Computed values

When the gas-phase dissociative ionization e⁻ + PH2(OtBu) → PH2⁺ + OtBu + 2 e⁻ is calculated with B2GP-PLYP-D3(BJ)//ωB97X-D3(BJ) (remark: not checked against measurements), the thermodynamic energy threshold E_thr at 0 K is 13.14 eV.
We ran r2SCAN-D4//ωB97X-D3(BJ) on the gas-phase dissociative ionization e⁻ + BMe(NH2)2 → BMe(NH2) + NH2⁺ + 2 e⁻ (remark: not checked against measurements) and found that its thermodynamic energy threshold E_thr at 0 K is 16.21 eV.
We ran B2GP-PLYP-D3(BJ)//ωB97X-D3(BJ) on the gas-phase dissociative electron attachment e⁻ + SiF3(OMe) → SiF3⁻ + OCH3 (remark: not checked against measurements) and found that its thermodynamic energy threshold E_thr at 0 K is 3.07 eV.
We ran PBE0-D3(BJ)//ωB97X-D3(BJ) on the gas-phase dissociative electron attachment e⁻ + AlMe2(NH2) → AlMe2⁻ + NH2 (remark: not checked against measurements) and found that its thermodynamic energy threshold E_thr at 0 K is 3.70 eV.
We ran B2GP-PLYP-D3(BJ)//ωB97X-D3(BJ) on the process CHFClBr(g) + e⁻ → CHClBr(g) + F⁺(g) + 2e⁻ (remark: this method's mean absolute error is over its lab check's limit) and found that its thermodynamic energy threshold E_thr at 0 K is 21.88 eV.
We ran CCSD(T)//ωB97X-D3(BJ) on the gas-phase dissociative ionization e⁻ + AsH(vinyl) → AsH⁺ + C2H3 + 2 e⁻ (remark: not checked against measurements) and found that its thermodynamic energy threshold E_thr at 0 K is 12.49 eV.
When the gas-phase dissociative electron attachment e⁻ + IrMeCl3 → IrMeCl2⁻ + Cl is calculated with r2SCAN-D4//ωB97X-D3(BJ) (remark: not checked against measurements), the thermodynamic energy threshold E_thr at 0 K is 0.04 eV.
We ran ωB97M-V//ωB97X-D3(BJ) on the gas-phase dissociative electron attachment e⁻ + Te(OH)(OiPr) → Te(OiPr) + OH⁻ (remark: not checked against measurements) and found that its thermodynamic energy threshold E_thr at 0 K is 1.12 eV.
We ran CCSD(T)//ωB97X-D3(BJ) on electron-induced dipolar dissociation (DD) of an isolated GeI molecule into Ge⁺ and I⁻ (remark: not checked against measurements) and found that its thermodynamic energy threshold E_thr at 0 K is 7.63 eV.
When the gas-phase dissociative electron attachment e⁻ + SiCpH → SiH + Cp⁻ is calculated with CCSD(T)//ωB97X-D3(BJ) (remark: not checked against measurements), the thermodynamic energy threshold E_thr at 0 K is 1.26 eV.
We ran PBE0-D3(BJ)//ωB97X-D3(BJ) on the dissociative attachment of a free electron to IrClBr (gas phase, products IrBr⁻ and Cl) (remark: not checked against measurements; a ground state's spin is unsure) and found that its thermodynamic energy threshold E_thr at 0 K is 2.07 eV.
We ran CCSD(T)//ωB97X-D3(BJ) on the gas-phase dissociative electron attachment e⁻ + CF3OCHF2 → CHF2OCF2⁻ + F (parent molecule: difluoromethyl trifluoromethyl ether) (remark: not checked against measurements) and found that its thermodynamic energy threshold E_thr at 0 K is 3.32 eV.
We ran CCSD(T)//ωB97X-D3(BJ) on the loss of H⁻ from AlH(CF3) on gas-phase electron attachment to leave neutral Al(CF3) (remark: not checked against measurements) and found that its thermodynamic energy threshold E_thr at 0 K is 1.10 eV.
When the gas-phase ion-pair formation e⁻ + MoCl4(PMe3) → MoCl4⁻ + PMe3⁺ + e⁻ is calculated with ωB97M-V//ωB97X-D3(BJ) (remark: not checked against measurements), the thermodynamic energy threshold E_thr at 0 K is 6.30 eV.
We ran r2SCAN-D4//ωB97X-D3(BJ) on the gas-phase ion-pair formation e⁻ + SnEt3Cl → SnEt2Cl⁻ + C2H5⁺ + e⁻ (remark: not checked against measurements) and found that its thermodynamic energy threshold E_thr at 0 K is 8.49 eV.
When the gas-phase reaction e + Sb(OH)3 → OH⁺ + Sb(OH)2 + 2e is calculated with PBE0-D3(BJ)//ωB97X-D3(BJ) (remark: not checked against measurements), the thermodynamic energy threshold E_thr at 0 K is 16.67 eV.
We ran ωB97M-V//ωB97X-D3(BJ) on the process SnH3Cl(g) + e⁻ → SnH2Cl(g) + H⁺(g) + 2e⁻ (remark: not checked against measurements) and found that its thermodynamic energy threshold E_thr at 0 K is 16.59 eV.
When the gas-phase dissociative ionization e⁻ + SeH(SiMe3) → Se(SiMe3) + H⁺ + 2 e⁻ is calculated with ωB97M-V//ωB97X-D3(BJ) (remark: not checked against measurements), the thermodynamic energy threshold E_thr at 0 K is 16.69 eV.
When the Al(NH2)2⁻ + NH2 channel of dissociative attachment to Al(NH2)3 in the gas phase is calculated with ωB97M-V//ωB97X-D3(BJ) (remark: not checked against measurements), the thermodynamic energy threshold E_thr at 0 K is 3.58 eV.
When the gas-phase dissociative ionization e⁻ + AlH(vinyl) → AlH⁺ + C2H3 + 2 e⁻ is calculated with CCSD(T)//ωB97X-D3(BJ) (remark: not checked against measurements), the thermodynamic energy threshold E_thr at 0 K is 10.58 eV.
We ran ωB97M-V//ωB97X-D3(BJ) on the gas-phase dissociative ionization e⁻ + Sn(NEtMe)4 → Sn(NEtMe)3 + NEtMe⁺ (rearranged) + 2 e⁻ (remark: not checked against measurements) and found that its thermodynamic energy threshold E_thr at 0 K is 7.68 eV.
When the gas-phase dissociative ionization e⁻ + Pd(allyl)F → Pd(allyl)⁺ + F + 2 e⁻ is calculated with r2SCAN-D4//ωB97X-D3(BJ) (remark: not checked against measurements), the thermodynamic energy threshold E_thr at 0 K is 11.04 eV.
When the gas-phase electron-impact dissociative ionization e + MoHCl4 → MoHCl3⁺ + Cl + 2e is calculated with ωB97M-V//ωB97X-D3(BJ) (remark: not checked against measurements), the thermodynamic energy threshold E_thr at 0 K is 11.21 eV.
We ran r2SCAN-D4//ωB97X-D3(BJ) on the gas-phase dissociative ionization e⁻ + PH2(SMe) → PH(SMe)⁺ + H + 2 e⁻ (remark: not checked against measurements) and found that its thermodynamic energy threshold E_thr at 0 K is 10.72 eV.
We ran B2GP-PLYP-D3(BJ)//ωB97X-D3(BJ) on the gas-phase ion-pair formation e⁻ + SiEt(OMe) → SiEt⁺ + OCH3⁻ + e⁻ (remark: not checked against measurements) and found that its thermodynamic energy threshold E_thr at 0 K is 9.95 eV.
We ran CCSD(T)//ωB97X-D3(BJ) on the gas-phase dissociative ionization e⁻ + SiH(OMe)2 → Si(OMe)2 + H⁺ + 2 e⁻ (remark: not checked against measurements) and found that its thermodynamic energy threshold E_thr at 0 K is 15.28 eV.
When the gas-phase electron-impact dissociative ionization e + SiHFCl2 → SiHFCl⁺ + Cl + 2e is calculated with r2SCAN-D4//ωB97X-D3(BJ) (remark: not checked against measurements), the thermodynamic energy threshold E_thr at 0 K is 12.94 eV.
We ran CCSD(T)//ωB97X-D3(BJ) on the gas-phase dissociative ionization e⁻ + Mn(MeCp) → Mn⁺ + MeCp + 2 e⁻ (remark: not checked against measurements) and found that its thermodynamic energy threshold E_thr at 0 K is 9.87 eV.
We ran B2GP-PLYP-D3(BJ)//ωB97X-D3(BJ) on the gas-phase dissociative ionization e⁻ + Si(CF3) → Si + CF3⁺ + 2 e⁻ (remark: not checked against measurements) and found that its thermodynamic energy threshold E_thr at 0 K is 11.82 eV.
When the gas-phase dissociative electron attachment e⁻ + Ru(EtCp)Me(CO)2 → RuMe(CO)2⁻ + EtCp is calculated with r2SCAN-D4//ωB97X-D3(BJ) (remark: not checked against measurements), the thermodynamic energy threshold E_thr at 0 K is 2.06 eV.
We ran r2SCAN-D4//ωB97X-D3(BJ) on the gas-phase dissociative electron attachment e⁻ + CoCp(OH2) → Co(OH2) + Cp⁻ (remark: not checked against measurements) and found that its thermodynamic energy threshold E_thr at 0 K is 1.63 eV.
We ran B2GP-PLYP-D3(BJ)//ωB97X-D3(BJ) on the gas-phase dissociative ionization e⁻ + FeH2(CO) → FeH2 + CO⁺ + 2 e⁻ (remark: not checked against measurements; a ground state's spin is unsure) and found that its thermodynamic energy threshold E_thr at 0 K is 14.34 eV.